Calculated properties

crystal  case  theory  remark  V(r = 0.6 Å) [eV]
isolated neutral Al–Se diatomic system  lowest electronic state found, relative to the separate atoms  scalar-relativistic ωB97M-V  not checked against measurements; the basis may hold a barely bound electron too tightly  521.0